Computed values

Mg on Hf's site next to Y on Hf's site in monoclinic HfO2 (P21/c) (charge 0, spin 1/2, about C1 symmetry, nucleus: Mg with 6 O at 1.98 to 2.30 Å, part of the defect, 2.3 Å from the atom with the most spin) was studied in HSE06 (remark: the isotropic part lacks core polarization), where its isotropic ²⁵Mg hyperfine coupling a equals 0.77 MHz and its axial ²⁵Mg hyperfine coupling b (A∥ = a + 2b) equals -0.25 MHz.